## ZrO2:In (Pca2₁, 6.25% cation-site substitution, 1.56% of O sites vacant for charge balance), (001) film at +2% biaxial strain, one quasi-random Zr30In2O63 cell, uniform polarization reversal with the polar and spacer layers swapping roles
r2SCAN+rVV10 results
remark: not checked against measurements; the path passes a structure below both polar states; the band's highest image may be no saddle
switching barrier: 23.1 meV per formula unit

## wurtzite ZnO containing 25 at.% calcium relative to total cations, (0001) film at 0% biaxial strain, one quasi-random Zn36Ca12O48 cell, lowest unconstrained path found for polarization reversal in 48 formula units
PBEsol results
remark: not checked against measurements
switching barrier: 40.3 meV per formula unit

## (Ga, Y)-codoped w-AlN with Ga on 16.7% and Y on 16.7% of cation sites, stress-free, one quasi-random Al32Ga8Y8N48 cell, uniform polarization reversal through the layered hexagonal structure
LDA results
remark: not checked against measurements
switching barrier: 223.5 meV per formula unit
energy of the reversed state relative to the start, with the dopants left in place: 1.4 meV per formula unit

## layer-doped Pca21 HfO2 (Sr cation fraction 6.25%, adjacent cation planes parallel to the ab plane filled in succession, charge compensated by vacancies on 3.12% of the O sublattice), stress-free, Hf30Sr2O62 cell, uniform polarization reversal with the polar and spacer layers swapping roles
PBEsol results
remark: not checked against measurements
switching barrier: 92.2 meV per formula unit
energy of the reversed state relative to the start, with the dopants left in place: 55.0 meV per formula unit
spontaneous polarization (half the charge switched along c): 46.7 μC/cm²

## polar orthorhombic Hf0.75Zr0.25O2 with Ti substituting for 3.12% of the cations, stress-free, one quasi-random Hf23Zr8TiO64 cell, uniform polarization reversal with the polar and spacer layers swapping roles
r2SCAN+rVV10 results
remark: not checked against measurements; another path to the same state is lower
switching barrier: 83.8 meV per formula unit

## wurtzite AlN with Zn on 16.7% of the cation sites and Ti on 16.7% of the cation sites, (0001) film at +1% biaxial strain, one quasi-random Al32Zn8Ti8N48 cell, lowest unconstrained path found for polarization reversal in 48 formula units
HSE06 on r2SCAN+rVV10 geometries results
remark: not checked against measurements
switching barrier: 74.4 meV per formula unit

## ZrO2:La (Pca2₁, 6.25% cation-site substitution, 1.56% of O sites vacant for charge balance), (111) film at -1% biaxial strain, one quasi-random Zr30La2O63 cell, uniform polarization reversal with oxygen crossing the cation planes, through Pbcm
HSE06 on r2SCAN+rVV10 geometries results
remark: not checked against measurements
switching barrier: 148.0 meV per formula unit

## (Li, Si)-codoped w-AlN with Li on 8.33% and Si on 16.7% of cation sites, stress-free, one quasi-random Al36Si8Li4N48 cell, lowest unconstrained path found for polarization reversal in 48 formula units
r2SCAN+rVV10 results
remark: not checked against measurements
switching barrier: 92.2 meV per formula unit

## (Zn, Hf)-codoped w-GaN with Zn on 16.7% and Hf on 16.7% of cation sites, (0001) film at 0% biaxial strain, one quasi-random Ga32Zn8Hf8N48 cell, uniform polarization reversal through the layered hexagonal structure
r2SCAN results
remark: not checked against measurements
switching barrier: 371.6 meV per formula unit
energy of the reversed state relative to the start, with the dopants left in place: -3.6 meV per formula unit
spontaneous polarization (half the charge switched along c): 122.9 μC/cm²

## (Sr, Zr)-codoped w-GaN with Sr on 12.5% and Zr on 12.5% of cation sites, stress-free, one quasi-random Ga36Sr6Zr6N48 cell, uniform polarization reversal through the layered hexagonal structure
r2SCAN+rVV10 results
remark: not checked against measurements
switching barrier: 326.1 meV per formula unit
energy of the reversed state relative to the start, with the dopants left in place: -5.3 meV per formula unit
spontaneous polarization (half the charge switched along c): 117.9 μC/cm²

## polar Pca2₁ phase of ZrO2 with 3.12 cat.% Sc and H on 1.56% of anion sites, stress-free, one quasi-random Zr31ScO63H cell, uniform polarization reversal with oxygen crossing the cation planes, through Pbcm
LDA results
remark: not checked against measurements
switching barrier: 127.7 meV per formula unit
energy of the reversed state relative to the start, with the dopants left in place: 0.0 meV per formula unit
spontaneous polarization (half the charge switched along c): 65.6 μC/cm²

## wurtzite AlN with Mg on 16.7% of the cation sites and Zr on 16.7% of the cation sites, (0001) film at 0% biaxial strain, one quasi-random Al32Mg8Zr8N48 cell, lowest unconstrained path found for polarization reversal in 48 formula units
PBEsol results
remark: not checked against measurements
switching barrier: 60.1 meV per formula unit

## HfO2 (polar orthorhombic, No. 29) doped with Mg and W on 6.25% and 6.25% of the cation sites respectively, stress-free, one quasi-random Hf28Mg2W2O64 cell, uniform polarization reversal with the polar and spacer layers swapping roles
r2SCAN+rVV10 results
remark: not checked against measurements
switching barrier: 66.2 meV per formula unit
energy of the reversed state relative to the start, with the dopants left in place: 4.0 meV per formula unit
spontaneous polarization (half the charge switched along c): 53.5 μC/cm²

## HfO2:La (Pca2₁, 6.25% cation-site substitution, 1.56% of O sites vacant for charge balance), (001) film at -3% biaxial strain, one quasi-random Hf30La2O63 cell, uniform polarization reversal with oxygen crossing the cation planes, through Pbcm
r2SCAN results
remark: not checked against measurements
switching barrier: 126.5 meV per formula unit
energy of the reversed state relative to the start, with the dopants left in place: 6.2 meV per formula unit
spontaneous polarization (half the charge switched along c): 64.7 μC/cm²

## yttrium-substituted HfO2 in the polar oIII phase (Pca2_1, 12.5 cat.% dopant aggregated on neighboring cation sites, compensated by V_O on 3.12% of the O sublattice), stress-free, Hf28Y4O62 cell, uniform polarization reversal with the polar and spacer layers swapping roles
HSE06 on r2SCAN+rVV10 geometries results
remark: not checked against measurements
switching barrier: 53.5 meV per formula unit

## polar orthorhombic (Pca21) ZrO2 with Be on 3.12% of the cation sites and compensating vacancies on 1.56% of the O sites, (111) film at +2% biaxial strain, one quasi-random Zr31BeO63 cell, uniform polarization reversal with oxygen crossing the cation planes, through Pbcm
HSE06 on r2SCAN+rVV10 geometries results
remark: not checked against measurements
switching barrier: 202.7 meV per formula unit